Calculated properties

InSn (Cmme), -1.5% biaxial strain in the (100) plane; DFT-PBE; longest distance from In to its first shell of neighbours: 3.514 Å; strain normal to the (100) plane: 2.393 %
Na3Cl2I (P-3m1), +2.4% equibiaxial strain in (0001); HSE06@PBE; calculated smallest direct gap: 3.980 eV